DFT-PBEsol run on Ru self-diffusion along the coincidence interface of Ru(0001) with Ti(0001), matched at 16:13 surface cells, rotated by 13.9°, Ti strained by 2.2% and 2.2% (remark: the same calculation in r2SCAN missed its lab check; an idealized interface; metastable, as the host can rebuild around the defect) finished: formation energy of the Ru vacancy = 2.37 eV, formation energy of the Ru self-interstitial = 0.11 eV
transition-state theory with Eckart tunneling on ωB97M-V//ωB97X-D3(BJ) run on gas-phase conversion of GeH₄ to GeH₃NHNH₂ via protonolysis by N₂H₄ with release of H₂ (remark: this method missed its lab check on rates) finished: log10 of the reaction probability per collision (100 °C, high-pressure limit) = -30.5, log10 of the reaction probability per collision (200 °C, high-pressure limit) = -24.9, log10 of the reaction probability per collision (300 °C, high-pressure limit) = -21.1, log10 of the reaction probability per collision (400 °C, high-pressure limit) = -18.4
r2SCAN-D4//ωB97X-D3(BJ) run on the gas-phase dissociative ionization e⁻ + RuI2(CO)2 → RuI(CO)2 + I⁺ + 2 e⁻ (remark: not checked against measurements; includes a large, rough spin-orbit shift) finished: thermochemical threshold energy at 0 K = 12.61 eV
r2SCAN-D4//ωB97X-D3(BJ) run on insertion SiH₃N(CH₃)₂(g) + SiCl₂(g) → CH₃N(CH₃)SiH₂SiHCl₂(g) finished: reaction enthalpy at 298 K = -155.0 kJ/mol